Calculated properties

r²SCAN gives Sc$_{3}$AlN (scandium aluminum nitride) (space group Pm$\bar{3}$m) an energy of formation of -1.20 eV/atom.
r2SCAN+rVV10 gives BaReO3Cl3 (space group P31c) an energy of formation of -2.02 eV/atom.
r²SCAN gives HfONH (space group Pnma) an energy of formation of -2.05 eV/atom.
r2SCAN+rVV10 predicts that BaSnS3 (space group C2221) has an energy of formation of -1.30 eV/atom.